DFT results

We ran HSE06 on the Au interstitial (Auᵢ) in 4H-SiC (#186) (4H polytype, charge 0, spin 1/2, about C1 symmetry, nucleus: C with 3 Si at 1.81 to 1.90 Å and 1 Au at 2.01 Å, 2.43 Å from the atom with the most spin) (remark: this charge is never the stable one) and found that its ¹³C Fermi contact term a is 23.8 MHz, its anisotropic ¹³C HFC A_aniso (A∥ = A_iso + 2A_aniso) is 7.36 MHz, its net unpaired spin inside the atomic Voronoi polyhedron is 0.072 electrons, its s-projected spin magnetization within the atom's PAW sphere is 0.004 electrons and its local p-channel spin population (PAW-sphere projection) is 0.038 electrons. When a Ti substitutional on Hf adjacent to the Li interstitial (Ti_Hf–Liᵢ) in monoclinic HfO₂ (#14) (spin-polarized, total moment 1 μB at charge state +2 and 0 μB at charge state +1) is calculated with HISS (remark: the same atoms are lower as another defect; the host also self-traps holes; such values missed their lab check), the vertical hole photoionization energy of the defect in charge state +2 is 2.17 eV. We ran HISS on the oxygen-vacancy–hydrogen complex near the interface of a-Al₂O₃-capped β-Ga₂O₃(2̄01) (z = 0.7 Å into amorphous Al₂O₃, with z = 0 at interface 2) (remark: one site in one model; shallow levels aren't counted; the passivant doesn't stay bonded at the defect; its depth differs with its charge) and found that its stable charge state at E_F = VBM of β-Ga₂O₃ is 3 e and its equilibrium charge state for E_F at E_C of β-Ga₂O₃ is 1 e. When a surface N atom (bonded to 2 Si, and to C of the adsorbate; 0.3 Å below the adsorbate-free surface's top heavy atom; one of 2 alike) beside intact adsorbed CoCp(CO)2 on bare (0001) face of beta-Si₃N₄ (coverage = 0.67/nm2) is calculated with PBEsol ΔSCF on r2SCAN+rVV10 geometries (remark: its lab check passed, but had no case like this; the surface is metastable, as it has a lower form), the binding energy E_b of the nitrogen 1s level with respect to the vacuum level of the surface without adsorbates (calibrated to one measured line) is 404.03 eV and the N 1s binding energy shift relative to the substrate peak is 1.22 eV. When a B atom (in B2H6; bonded to 3 H, and to O and 2 Mg of the surface) of reacted B2H6 (rearranged) on bare MgO(100) surface (coverage = 0.71/nm2) is calculated with HSE06 ΔSCF on r2SCAN+rVV10 geometries (remark: not checked against measurements; other products may be lower), the ΔBE(B 1s) vs. B bonded to 4 H and B in B₂H₆(g) is -1.86 eV. When S on N's site next to Ti on Al's site in wurtzite AlN (P63mc) (charge +1, spin 1/2, about Cs symmetry, nucleus: Al with 4 N at 1.86 to 1.94 Å, 2.76 Å from the atom with the most spin, mean of 2 alike) is calculated with HSE06, the net unpaired spin inside the atomic Voronoi polyhedron is 0.009 electrons, the s-projected spin magnetization within the atom's PAW sphere is 0.001 electrons, the local p-channel spin population (PAW-sphere projection) is -0.001 electrons and the N_d↑ − N_d↓ in the atom's PAW sphere is 0.003 electrons. We ran optB88-vdW//rev-vdW-DF2 on the reaction MoOF4* → MoOF3* + F* on Mo(110) precovered with 14.3 Al per nm² (1.12 nm² cell) (remark: the same calculation in rev-vdW-DF2 missed its lab check on clean surfaces' barriers; an adsorbed state may be short-lived; it may split as it lands) and found that its forward barrier E_a,fwd, referenced to the adsorbed reactant is 0.29 eV. When oxygen vacancy near the Al₂O₃/Ge(001) interface (1.4 Å into the amorphous Al2O3 from interface 1, the upper (001) face of Ge against Al2O3, total charge +1, reaction: H in the O vacancy → the vacancy + H on a nearby anion) is calculated with r²SCAN (remark: one path at one site in one model; may include a change elsewhere in the stack; only H's modes are counted; not checked against measurements), the zero-point energy of the transition state minus that of the reactant state, with hydrogen is -0.080 eV, the ΔZPE of the forward barrier for D is -0.056 eV, the ΔZPE‡_rev (H) is -0.186 eV, the ZPE(transition state) − ZPE(final state) for deuterium is -0.131 eV, the ZPE correction to the reaction energy (H) is 0.106 eV and the zero-point energy correction to the reaction energy, with deuterium is 0.075 eV. We ran scalar-relativistic r2SCAN on the isolated neutral Hf–Hg diatomic system (lowest state found, E(AB) − E(A) − E(B)) (remark: not checked against measurements) and found that its interaction energy at a separation of 0.45 Å is 7617.3 eV, its interaction energy at a separation of 0.5 Å is 5353.6 eV, its interaction energy at a separation of 0.6 Å is 2719.2 eV, its interaction energy at a separation of 0.7 Å is 1495.7 eV, its interaction energy at a separation of 0.8 Å is 860.4 eV and its interaction energy at a separation of 0.9 Å is 511.7 eV. When a Nb substitutional on Si (Nb_Si) in zinc-blende SiGe (#216) (an ordered alloy, charge -1, spin 1, about Td symmetry, nucleus: Nb with 4 Ge at 2.53 Å, part of the defect and with the most spin) is calculated with HSE06 (remark: not checked against measurements), the ⁹³Nb quadrupole coupling constant e²Qq/h is 0.00 MHz. When an isolated slab of 6 cation layers cut parallel to the (100) plane of β-Ga₂O₃ (space group C2/m) (indexed on a 12.2 × 3.0 × 5.8 Å cell, 2×1 cell, bare, 2 Zn for Ga and 1 O vacancy per 35 Å² cell, dopants in the middle layers) is calculated with r2SCAN+rVV10 (remark: not checked against measurements; the k-mesh can miss a band edge), the ionisation energy on the higher-vacuum-level side is 7.24 eV, the IE (lower-E_vac face) is 7.12 eV, the electron affinity (E_vac − E_C), higher-E_vac face is 4.73 eV, the electron affinity χ at the face with the lower vacuum level is 4.62 eV and the calculated E_gap (counting any surface states) is 2.50 eV. When the reaction SiHCl3(g) → SiHCl2* + Cl* (dissociative adsorption; SiHCl2 goes to the Ge atom and Cl to the B atom) at the two atoms of one dimer (bare Ge and bare B) on otherwise H-terminated Ge(001)-(2×1) (A = 2.56 nm² per surface cell) is calculated with rev-vdW-DF2//r2SCAN+rVV10 (remark: not checked against measurements), the ΔE_ads before reaction (negative if bound) is -0.35 eV and the reaction energy ΔE, separated reactants → product, at the most favorable site found is -1.59 eV.